hydroxylated (101) face of α-cristobalite SiO₂ with 4.9 OH nm⁻² present as single silanols, band of the bend of CH bonded to two C and Mg (the 3rd highest in wavenumber of 4 such; 2 modes per cell) at the reacting site after the step O-SiMe3* + MgCp2 → O-Mg(C5H5)* + Si(C5H5)Me3 (earlier: SiMe3(NMe2) binds at O-H and loses NMe2 as HNMe2), cell area 1.6 nm²
functional: DFT (PBEsol)
remark: not checked against measurements; the product may have lower forms; rough, from few k-points
total in-plane IR intensity per cell (both components added): 20 km/mol